Calculated properties

Ge2VO6 in #15 by r²SCAN+U -> E_f -2.01 eV atom⁻¹